First-principles data

r2SCAN gives the Ga_Zn defect in BaLaZn2Si2 (P-3m1) (site fraction 1/8) a length of lattice vector a of 4.257 Å, a lattice parameter c of 9.405 Å, an average distance from the dopant site to its 3 nearest neighbors of 2.484 Å and a volume change per atom of -0.054 %.